First-principles data

Task: estimate the r²SCAN result for Ag₂Au₃Mg₄ (space group C2/m).
Answer: second-order elastic constant C46 -25.3 GPa

Q: What does r2SCAN shifted to the HSE06 gap+SOC give for TlHgIrCl6 (space group P312)?
A: The calculated absorption onset energy minus bandgap is 0.50 eV, the direct absorption onset at α = 10 μm⁻¹ is 3.52 eV, the direct absorption coefficient at 589 nm is 0.00 per μm and the ideal solar cell efficiency η (thickness L = 0.5 μm, direct absorption) is 4.2 %.